First-principles data

compound  symmetry  case  method  remark  ΔE_sub [eV]
Ge1 Si7  R3  P atom occupying a Si lattice site (site 1 of 3), under -1.5% of biaxial strain in the (0001) plane ({111} on the underlying cubic axes), 1 in 28  SevenNet-l3i5 (machine-learned potential)  -  -0.45
Mg1 O2 Zn1  Cm  Cd atom occupying a Mg lattice site (site 2 of 3), 1 in 6  PET-MAD-S 1.6 (machine-learned potential)  -  3.57
CuAl2-type Zr2Ni  -  Au atom occupying a Ni lattice site, 1 in 8  DFT (PBEsol)  doubtful: it includes the strain energy of another functional's geometry  -0.05
C1 Ge1  P3m1  N atom occupying a C lattice site (site 4 of 5), 1 in 20  r2SCAN+D3(BJ)-ATM  doubtful  0.54
Li1 Sc1 Sn1  F-43m  Pb atom occupying a Li lattice site, 1 in 8  DFT (PBE)  -  1.25
Cd2 S1 Se1  R3m  Br atom occupying a S lattice site, under +0.5% of biaxial strain in the (0001) plane ({111} on the underlying cubic axes), 1 in 7  MACE-MPA-0 (machine-learned potential)  -  0.07
Al3 As4 In1  I4/mmm  Cd atom occupying an Al lattice site (site 2 of 2), 1 in 12  DFT (PBEsol)  -  0.74
lautite (CuAsS)  -  Ni atom occupying a Cu lattice site, 1 in 8  DFT (PBEsol)  doubtful: it includes the strain energy of another functional's geometry  -0.10